DFT results

When WPtCu (space group P4/nmm) is calculated with MACE-MPA-0 (machine-learned potential), the bulk modulus is 198 GPa.

When Cu2Al2SeSTe2 (space group C2) is calculated with MACE-MPA-0+D3(BJ) (machine-learned potential), the bulk modulus is 63 GPa.

When rhombohedral BaPdCdGa (space group R3m) is calculated with PET-MAD-S 1.6 (machine-learned potential), the bulk modulus is 48 GPa.

When orthorhombic Pd5Cd (space group Cmmm) is calculated with PET-OMat-S (machine-learned potential), the bulk modulus is 142 GPa.

When hexagonal Zn4Pt2InAl (space group P-6m2) is calculated with PET-OMAD-S (machine-learned potential), the bulk modulus is 122 GPa.

We ran PET-MAD-S 1.6 (machine-learned potential) on orthorhombic GaIn3Sb3As (space group Pmm2) and found that its bulk modulus is 46 GPa.

We ran MACE-MPA-0 (machine-learned potential) on CaSrSb2As2 (space group Pm) and found that its bulk modulus is 36 GPa.

We ran PET-OMAD-S (machine-learned potential) on Cs2Ca2AsSb (space group P4mm) and found that its bulk modulus is 19 GPa.